Compound & Symmetry & Case & measured & Functional & Remark & Result \\
\hline
hexagonal perovskite Ta4Ba5O15 & - & +1% biaxial strain in the (0001) plane & - & DFT-r2SCAN & without LO-TO splitting & highest zone-center phonon frequency 855 cm⁻¹ \\
ilmenite-type ZnSiO3 & R-3 & at 5 GPa & ZnSiO3 (amorphous) at ambient pressure: refractive index 1.65 (at 589 nm) & DFT-r2SCAN & - & lowest optical phonon at the zone centre (negative if imaginary) 157.3 cm⁻¹; mean electronic relative permittivity 3.513; long-wavelength refractive index (mean over directions) 1.874; birefringence (extraordinary less ordinary index) 0.021 \\
Ti5Sc & P-62m & - & - & PET-OMAD-S (machine-learned potential) & - & volume 17.7 Å³ per atom \\
Mo2W & Cmcm & - & - & AM05 & - & density of states within about 0.2 eV of the Fermi level 0.577 states/eV per atom \\
SnNa2GeCl6 & R3 & -1.5% uniaxial strain along [1-100] & - & DFT-HSE06 & - & calculated band gap 4.61 eV \\
AlGaIn3P5 & Imm2 & - & - & DFT-PBEsol & - & calculated smallest direct gap 1.082 eV \\
AlB2-type TiB2 & P6/mmm & -2.25% uniaxial strain along [11-20] & - & r²SCAN+rVV10 & - & density of states within about 0.2 eV of the Fermi level 0.129 states/eV per atom; energy relative to the unstrained cell 9.325 meV/atom; uniaxial stress, positive in tension -15.57 GPa \\
GaCo2Sc3 & P4/mmm & - & - & DFT-HSE06 & - & calculated band gap 0.00 eV \\